Formula, Space group, Case, Method, Remark, Result
PtAl2 (platinum dialuminide), Fm-3m, "Cl interstitial, most stable site, Cl replaces Pt and kicks it off its lattice site, Cl bonded to 8 Al, displaced Pt off-lattice, Cl from HCl releasing H2", RPBE on rescaled r²SCAN geometries, "not checked against measurements; the lowest interstitial has a host atom off its site, which may take a high barrier to reach; in the undisturbed crystal it would dissolve less, bind to vacancies much more strongly and perhaps move faster", solution energy (without zero-point energy) 1.75 eV; solution energy (with zero-point energy from r2SCAN) 1.72 eV
MoP, P-6m2, "Ni on P's site, rich limits set by the pure elements or spontaneous vacancies, ignoring other compounds", RPBE on r²SCAN geometries, not checked against measurements, "solution energy (Mo-rich, Ni from bulk Ni) 1.09 eV; solution energy (P-rich, Ni from bulk Ni) 2.34 eV"
Ta4N5, I4/m, "Os-on-Ta substitution, chemical potentials bounded by the elemental phases or spontaneous vacancy formation, competing compounds not considered", optB86b-vdW on r²SCAN geometries, not checked against measurements, "solution energy (Ta-rich, Os from bulk Os) 4.68 eV; solution energy (N-rich, Os from bulk Os) 2.12 eV"
Ru2Al3, I4/mmm, La-on-Ru substitution, PBEsol on r²SCAN geometries, not checked against measurements, solution energy (against bulk La and bulk Ru) 4.13 eV